HSEsol run on monoclinic Al3As2In4Sb5 (space group Cm), Pb-for-In substitution (site 3 of 4), site fraction 1/12 (remark: doubtful) finished: total spin magnetic moment of the cell = 0.500 μ_B, max. atomic spin moment ms = 0.054 μ_B
WC run on perovskite KTO, Al-for-Ta substitution, site fraction 1/8 finished: total spin magnetic moment of the cell = 1.919 μ_B, max. atomic spin moment ms = 0.192 μ_B
DFT-r2SCAN run on In2Si2O7 (space group Fd-3m), Co substituting for Si, 1 in 8 finished: total spin magnetic moment of the cell = 1 μ_B, max. atomic spin moment ms = 0.863 μ_B
r²SCAN+D3(BJ) run on monoclinic ordered HfSnS2.5Se1.5 (space group Pm), neutral vacant Se site (site 3 of 3), calculated in a cell of 24 atoms (remark: doubtful: the moment doesn't fit the electron count, so bands are partly filled on this k-mesh) finished: total spin magnetic moment of the cell = 1.333 μ_B, max. atomic spin moment ms = 0.156 μ_B
r²SCAN+rVV10 run on monoclinic MgO2V (space group C2/m), Sr-for-Mg substitution, site fraction 1/8 finished: total spin magnetic moment of the cell = 0.000 μ_B, max. atomic spin moment ms = 2.316 μ_B
r²SCAN+D3(BJ)-ATM run on BaIn2S2Se2 (space group Cccm), P substituting for S, 1 in 8 finished: total spin magnetic moment of the cell = 1 μ_B, max. atomic spin moment ms = 0.515 μ_B
r²SCAN+D3(BJ) run on orthorhombic ordered In0.4Al0.6P0.2Sb0.8 (space group Imm2), Sn-for-Sb substitution (site 2 of 4), site fraction 1/20 (remark: doubtful) finished: total spin magnetic moment of the cell = 0.202 μ_B, max. atomic spin moment ms = 0.026 μ_B
r²SCAN+D3(BJ)-ATM run on ZnIn2VO6 (space group P1), neutral V-on-In antisite (site 1 of 2), 30-atom cell finished: total spin magnetic moment of the cell = 5 μ_B, max. atomic spin moment ms = 1.451 μ_B
DFT-PBEsol run on cobalt(III) chloride, neutral Cl on the Co site in a sheet, calculated in a cell of 32 atoms finished: total spin magnetic moment of the cell = 2 μ_B, max. atomic spin moment ms = 0.368 μ_B
DFT-HSE06 run on 6H-ZnS (space group P63mc), Ni substituting for Zn (site 2 of 3), 1 in 18 finished: total spin magnetic moment of the cell = 2 μ_B, max. atomic spin moment ms = 1.538 μ_B
r²SCAN+rVV10 run on cubic CrH6Sc2 (space group Fm-3m), Mn-for-Cr substitution, site fraction 1/4 (remark: doubtful: the moment doesn't fit the electron count, so bands are partly filled on this k-mesh) finished: total spin magnetic moment of the cell = 0.556 μ_B, max. atomic spin moment ms = 0.055 μ_B
DFT-PBEsol run on delafossite copper indium oxide, Nb-for-In substitution, Nb doping level: 25% (remark: doubtful: the moment doesn't fit the electron count, so bands are partly filled on this k-mesh) finished: total spin magnetic moment of the cell = 1.264 μ_B, max. atomic spin moment ms = 0.526 μ_B
DFT-r2SCAN run on tetragonal tristrontium aluminate (space group I4/mmm), P-for-O substitution (next to 2 Al), site fraction 1/24 finished: total spin magnetic moment of the cell = 1 μ_B, max. atomic spin moment ms = 0.432 μ_B
DFT-HSE06 run on PuCl3 (space group P63/m), neutral He interstitial, 24-atom cell finished: total spin magnetic moment of the cell = 30 μ_B, max. atomic spin moment ms = 4.976 μ_B
r²SCAN+D3(BJ) run on monoclinic ordered In0.625Ga0.375Te0.5Se0.5 (space group Pm), Br-for-Te substitution (site 4 of 4), site fraction 1/8 (remark: doubtful: the moment doesn't fit the electron count, so bands are partly filled on this k-mesh) finished: total spin magnetic moment of the cell = 0.557 μ_B, max. atomic spin moment ms = 0.069 μ_B
r²SCAN+D4 run on Mg3Cd2HgS6 (space group P3m1), Li substituting for Hg, 1 in 4 (remark: doubtful: the moment doesn't fit the electron count, so bands are partly filled on this k-mesh) finished: total spin magnetic moment of the cell = 0.556 μ_B, max. atomic spin moment ms = 0.107 μ_B
TM run on Ti3Ni4As4 (space group I-42m), Sn substituting for As (site 2 of 2), 1 in 12 (remark: doubtful: the moment doesn't fit the electron count, so bands are partly filled on this k-mesh) finished: total spin magnetic moment of the cell = 0.779 μ_B, max. atomic spin moment ms = 0.136 μ_B
DFT-PBEsol run on tetragonal FeK3O2 (space group P41212), N-for-O substitution, site fraction 1/8 finished: total spin magnetic moment of the cell = 11.08 μ_B, max. atomic spin moment ms = 2.509 μ_B
r²SCAN+D3(BJ) run on orthorhombic ordered In0.6Al0.4P0.4As0.6 (space group Imm2), neutral native As interstitial, calculated in a cell of 30 atoms (remark: doubtful: the moment doesn't fit the electron count, so bands are partly filled on this k-mesh) finished: total spin magnetic moment of the cell = 0.501 μ_B, max. atomic spin moment ms = 0.090 μ_B
DFT-PBEsol run on wolframite indium tantalate (space group P2/c), Pt-for-Ta substitution, Pt doping level: 25% finished: total spin magnetic moment of the cell = 1 μ_B, max. atomic spin moment ms = 0.306 μ_B
BEEF-vdW run on monoclinic C3N6Y2 (space group C2/m), Mn-for-Y substitution, Mn doping level: 12.5% finished: total spin magnetic moment of the cell = 4 μ_B, max. atomic spin moment ms = 3.773 μ_B
DFT-PBEsol run on orthorhombic Ba5P4 (space group Cmce), La-for-Ba substitution (14-fold site), site fraction 1/20 finished: total spin magnetic moment of the cell = 1 μ_B, max. atomic spin moment ms = 0.203 μ_B
HISS run on tetragonal Cd4FeOSe4 (space group I-4), neutral H at an interstitial site, calculated in a cell of 30 atoms finished: total spin magnetic moment of the cell = 11.25 μ_B, max. atomic spin moment ms = 3.562 μ_B
DFT-r2SCAN run on triclinic Bi4O11V2 (space group P-1), neutral vacant O site (site 5 of 6), calculated in a cell of 34 atoms finished: total spin magnetic moment of the cell = 2 μ_B, max. atomic spin moment ms = 1.376 μ_B
DFT-r2SCAN run on ilmenite-type MgGeO3 (space group R-3), W substituting for Ge, 1 in 8 finished: total spin magnetic moment of the cell = 2 μ_B
r²SCAN+rVV10 run on ilmenite-type nickel(II) titanate, Sc-for-Ni substitution, Sc doping level: 25% (remark: not the ground state) finished: total spin magnetic moment of the cell = 5 μ_B, max. atomic spin moment ms = 1.572 μ_B
DFT-r2SCAN run on rhombohedral IrMg3O6 (space group R-3), Pt-for-Ir substitution (site 2 of 2), site fraction 1/4 (remark: not the ground state; doubtful: two programs disagree under PBEsol) finished: total spin magnetic moment of the cell = 7 μ_B, max. atomic spin moment ms = 1.327 μ_B
DFT (LDA) run on orthorhombic gold(I) iodide (space group Cmme), S-for-I substitution, site fraction 1/16 (remark: doubtful: the moment doesn't fit the electron count, so bands are partly filled on this k-mesh) finished: total spin magnetic moment of the cell = 0.703 μ_B, max. atomic spin moment ms = 0.408 μ_B
rVV10+U run on trigonal BiCl6CsMn (space group P312), neutral vacant Cl site, calculated in a cell of 27 atoms (remark: doubtful: the run may have ended in a false, metastable or unconverged electronic or spin state) finished: total spin magnetic moment of the cell = 16 μ_B
TASK run on InGa5Al2N8 (space group C222), neutral Ga vacancy (site 2 of 3), 32-atom cell finished: total spin magnetic moment of the cell = 3 μ_B, max. atomic spin moment ms = 0.589 μ_B
AM05 run on cubic BaH6IrNa (space group F-43m), Ni-for-Ir substitution, site fraction 1/4 (remark: doubtful) finished: total spin magnetic moment of the cell = 0.392 μ_B, max. atomic spin moment ms = 0.121 μ_B
vdW-DF run on orthorhombic O7RuY3 (space group C2221), Ir-for-Ru substitution, site fraction 1/4 (remark: not the ground state; doubtful: the moment doesn't fit the electron count, so bands are partly filled on this k-mesh) finished: total spin magnetic moment of the cell = 9.638 μ_B, max. atomic spin moment ms = 1.875 μ_B